| compound | symmetry | case | method | remark | energy of formation [eV] |
|---|---|---|---|---|---|
| As<sub>3</sub>Ga<sub>7</sub>P<sub>4</sub> | Cm | As<sub>Ga</sub><sup>0</sup> (site 7 of 7), 42-atom supercell, referenced to the pure elements | HSE06 | doubtful: it includes the strain energy of another functional's geometry | 2.8 |